## a-HfO2 (6.7 OH/nm²), reaction O-H* + Hf(OtBu)4 → O-Hf(OtBu)3* + tBuOH (Hf(OtBu)4 = tetrakis(tert-butoxo)hafnium) at a full inhibitor layer of aniline (bound by aniline + OH* → C6H6N* + H2O; 4.2 per nm²), supercell area of 1.19 nm²
optB88-vdW//r2SCAN+rVV10 results
remark: not checked against measurements; a surface atom is drawn up, over an unknown barrier; an unconfirmed saddle; crowded by its periodic images; one patch of a glass that a learned potential made
Ea from the adsorbed state: 2.28 eV

## surface-fluorinated α-Al2O3(0001), 15.3 F nm⁻², ligand transfer F* + SiHCl(CH3)2 → Cl* + SiHF(CH3)2, which hands Cl to a top Al atom (originally bonded to 3 O and 3 F), cell area 1.37 nm²
ωB97M-V//r2SCAN+rVV10 results
remark: not checked against measurements
E_ads of the reactant prior to reaction (more negative = stronger binding): -0.31 eV
ΔE (separated reactants → separated products, most stable surface structure found): 0.69 eV

## a 4-layer stack of WSe2 in AbA BcB CaC AbA stacking, sites lettered from the bottom, anions in capitals, doped by two symmetric gates, carriers at 300 K, atoms held fixed
r2SCAN+rVV10 results
remark: not checked against measurements; rough if the carriers fill a light pocket
EF − EV at p = 3×10¹³ cm⁻²: -67 meV
EF − EV at p = 1×10¹³ cm⁻²: -14 meV
EF − EV at p = 0.3×10¹³ cm⁻²: 27 meV
Fermi energy measured from the conduction band edge at a sheet electron density of 0.3×10¹³ cm⁻²: -67 meV
Fermi energy measured from the conduction band edge at a sheet electron density of 1×10¹³ cm⁻²: -33 meV
Fermi energy measured from the conduction band edge at a sheet electron density of 3×10¹³ cm⁻²: -1 meV

## Mo (#229), shear plane (110), shear direction [001], remaining stresses zero
DFT-r2SCAN results
length of the most stretched Mo–Mo bond at 38.5% shear strain: 3.427 Å